Computed values

When indium gallium phosphide (In4GaP5) in P2_1, no. 4 is calculated with r2SCAN meta-GGA, the net magnetization is 0.00 μ_B/atom.
We ran r2SCAN+U on Fe1 Ge1 La1 O6 Sr1 in Cm, no. 8 and found that its net magnetization is 0.00 μ_B/atom.
When KNi4Se4 in Cmmm is calculated with r2SCAN+rVV10, the cell volume per atom is 21.5 Å3/atom.
We ran PBEsol+U+V (U and V by linear response) on lithium iron fluoride (Li4Fe3F12) in P1, no. 1 (element: Fe) and found that its largest magnetic moment on any atom calculated with PBEsol+U+V is 3.90 Bohr magnetons.
When PbThO2(TeO3) in Cm is calculated with r2SCANh, the enthalpy of formation is -2.27 eV per atom.
We ran HSE06 hybrid DFT on YbO in Fm-3m and found that its net magnetization is 0.00 μ_B/atom.
We ran DFT (PBE) on EuIrCu in Imma and found that its cell volume per atom is 18.0 Å3/atom.
When Lu3Ga2B3O12 in Ia-3d is calculated with PBE0, the cell volume per atom is 9.3 Å3/atom.
When β-LiFePO4 is calculated with r2SCAN+U, the Li-induced volumetric strain with respect to the empty framework is 9.1 %, the mean deinsertion voltage from the starting composition to the Li-free host is 3.30 V, the mean binding energy of lithium in the compound is 3.30 eV per atom and the average voltage for full Li extraction is 3.30 V.
We ran r2SCAN+rVV10 on cesium thorium uranium telluride (Cs2ThUTe6) in Fm-3m, no. 225 and found that its calculated bandgap is 0.00 eV.
When lithium beryllium fluoride (Li2BeF4) in Cm, no. 8 is calculated with r2SCAN meta-GGA, the net magnetization is 0.00 μ_B/atom.
When silver aluminum sulfide (AgAl5S8) in C2/m, no. 12 is calculated with HSE06 hybrid DFT, the calculated direct gap Eg^dir is 0.62 eV.